* full-Heusler MnFe₂Si, chromium substituting for silicon, 1/8 substitution: DFT-PBEsol density of states within about 0.4 eV of the Fermi level 0.897 states/eV per atom, spin polarisation near the Fermi level 72.88 %, net spin moment of the cell 25.75 μB, largest spin moment on one atom 2.520 μB
* Pd₃Ag in Cmmm, orthorhombic: DFT-PBEsol density of states within about 0.4 eV of the Fermi level 1.108 states/eV per atom
* Ca₂Ni₃P₄ in P4̄m2, tetragonal, neutral vacancy on the nickel sublattice (site 3 of 3), 36 atoms per supercell: r²SCAN+rVV10 density of states within about 0.4 eV of the Fermi level 0.471 states/eV per atom
* Ti₆AuAs₂ in P31m, trigonal, neutral vacancy on the arsenic sublattice, 27 atoms per supercell: DFT-PBEsol density of states within about 0.4 eV of the Fermi level 1.013 states/eV per atom
* rutile vanadium(IV) oxide: MS1 density of states within about 0.4 eV of the Fermi level 0.373 states/eV per atom, spin polarisation near the Fermi level 99.80 %, largest spin moment on one atom 1.118 μB
* AlGeTe₃, bismuth substituting for germanium in a sheet, 1/4 substitution: N12 density of states within about 0.4 eV of the Fermi level 0.433 states/eV per atom
* Mg₂AgGa₈ in P4/mmm, tetragonal, neutral gallium-on-magnesium antisite defect, 33 atoms per supercell: DFT-HSE06 density of states within about 0.4 eV of the Fermi level 0.326 states/eV per atom
* CuZnRhO₄ in Imma, orthorhombic: DFT-PBEsol density of states within about 0.4 eV of the Fermi level 0.608 states/eV per atom
* Pd₄Ag in C2/m, monoclinic, indium substituting for palladium (next to 4 Ag and 8 Pd), 1/28 substitution: r²SCAN+D3(BJ) density of states within about 0.4 eV of the Fermi level 1.244 states/eV per atom
* Ir₄Ni in C2/m, monoclinic, copper substituting for iridium, 1/24 substitution: DFT-r2SCAN density of states within about 0.4 eV of the Fermi level 1.113 states/eV per atom
* CaGa₂Al in Pnma, orthorhombic: BEEF-vdW density of states within about 0.4 eV of the Fermi level 0.302 states/eV per atom
* Nb₃WSi₂C₆ in P3m1, trigonal, aluminum substituting for silicon (site 1 of 2), 1/6 substitution: DFT-PBEsol density of states within about 0.4 eV of the Fermi level 0.427 states/eV per atom
* La₆In₂C in Fm3̄m, cubic, cadmium substituting for indium, 1/8 substitution: HISS (remark: doubtful: the cells may differ in a second way, such as a distortion that only some of them made, so their differences needn't come from the stated change) density of states within about 0.4 eV of the Fermi level 0.746 states/eV per atom
* Pd₃Te₄ in Fd3̄m, cubic, sulfur substituting for tellurium, dopant: S, 12.5%: r²SCAN+SOC density of states within about 0.4 eV of the Fermi level 0.535 states/eV per atom
* Y₂SiSe in P4/mmm, tetragonal, neutral vacancy on the silicon sublattice, 32 atoms per supercell: DFT-PBEsol density of states within about 0.4 eV of the Fermi level 0.344 states/eV per atom
* Ca₃Mg₇Zn₂ in R3̄m, rhombohedral, gold substituting for zinc, 1/8 substitution: DFT-HSE06 density of states within about 0.4 eV of the Fermi level 0.489 states/eV per atom
* TiCo2Se3 in P21/m: rVV10 density of states within about 0.4 eV of the Fermi level 0.886 states/eV per atom, spin polarisation near the Fermi level -12.80 %, largest spin moment on one atom 1.203 μB
* ordered Hf₀.₂₅Zr₀.₂₅Ti₀.₅N in P4mm, tetragonal, lead substituting for titanium (site 2 of 2), 1/8 substitution: DFT-HSE06 density of states within about 0.4 eV of the Fermi level 0.261 states/eV per atom
* SrAuSi in P6̄m2, hexagonal, lead substituting for silicon, 1/8 substitution: PBEsol+SOC density of states within about 0.4 eV of the Fermi level 0.521 states/eV per atom
* NdPt5 in P6/mmm, Sc substituting for Nd, 1 in 6: DFT-PBEsol density of states within about 0.4 eV of the Fermi level 1.463 states/eV per atom, spin polarisation near the Fermi level 56.12 %, net spin moment of the cell 15.71 μB, largest spin moment on one atom 3.186 μB
* Mo₃Ru₅ in P6̄m2, hexagonal: HSEsol density of states within about 0.4 eV of the Fermi level 0.712 states/eV per atom
* Pt₄NiCu₁₁ in Fmmm, orthorhombic, neutral platinum-on-copper antisite defect (site 5 of 5), 32 atoms per supercell: BEEF-vdW density of states within about 0.4 eV of the Fermi level 0.666 states/eV per atom
* ZrNiZn₃ in P1̄, triclinic, cadmium substituting for zinc (6-fold site), 1/18 substitution: DFT-HSE06 density of states within about 0.4 eV of the Fermi level 0.439 states/eV per atom
* Mo₃VS₃Te₅ in P1, triclinic: DFT-HSE06 density of states within about 0.4 eV of the Fermi level 0.225 states/eV per atom